1. Au4Se5S (Pmmn), (121) surface plane: r2SCAN (remark: perhaps lowered by a distortion) E_surf 0.12 J/m^2
2. CaN6 (Fddd): HSE06 computed direct band gap 4.78 eV, volumetric mass density 2.19 g cm⁻³, decomposition energy (negative if stable) 136 meV atom⁻¹; vs measured: density = 2.2 g/cm³
3. MoV3O6 (R3): HSE06, on the structure from r2SCAN+U+rVV10, of the electrons alone, at long wavelengths optical anisotropy Δn 0.143, refractive index n 2.568
4. BiLuS3 (R3c): HSE06 computed energy band gap 2.61 eV
5. In3PS3 (Pmn21): LAK computed direct band gap 1.38 eV
6. NbCuO3 (C2/m): HSE06 with independent particles electronic contribution to the relative permittivity from HSE06 bands at the independent-particle level 4.72, HSE06 absorption coefficient at 193 nm 76.18 per μm
7. FeCo4Ga (C2/m): r2SCAN+DMFT at 600 K with a fixed double counting, paramagnetic, with an assumed rate for phonons DMFT-calculated specific electrical resistance at 600 K 105 micro-ohm cm, paramagnetic DMFT Seebeck coefficient at 600 K -5 uV/K
8. La2MgMnO6 (P21/c), (11-2) surface: r2SCAN+U ionisation energy 6.22 eV
9. Pr2CF2 (P-3m1): HSE06+D3 (remark: 4f moments left out) total magnetic moment per atom 0.00 Bohr magnetons per atom
10. Al2CO (Pna21): r2SCAN+rVV10 shear modulus G 92 GPa, E-modulus 233 GPa
11. FeMgGeO4 (Pnma): r2SCAN+U total magnetic moment per atom 0.00 Bohr magnetons per atom
12. Ta4MoMn (P4/mmm): r2SCAN volumetric mass density 14.85 g cm⁻³, decomposition energy (negative if stable) 23 meV atom⁻¹, crystal binding energy relative to isolated atoms 6.88 eV/atom, total density of states (TDOS) at E_F 0.56 per eV per atom
13. TaTi (P4/nmm), wavelength: 555, thickness: 200: PBEsol, for the best-conducting or the mean polarisation (remark: above a zero of ε1 at 2.07 eV that is too damped to count) lowest plasmon energy for the most conductive or the average polarisation 13.53 eV
14. Al2Ca3O6 (I4/mmm): r2SCAN+rVV10 volumetric mass density 3.58 g cm⁻³, decomposition energy (negative if stable) 39 meV atom⁻¹, crystal binding energy relative to isolated atoms 6.15 eV/atom; vs measured: Al2Ca3O6 (Pa-3): density = 3.04 g/cm³ (293 K)
15. Ti6C3O2 (C2/m): r2SCAN intrinsic resistivity at 300 K 29.1 micro-ohm cm
16. KAgSe (P4/nmm): r2SCAN+rVV10 ΔE_f -0.80 eV/atom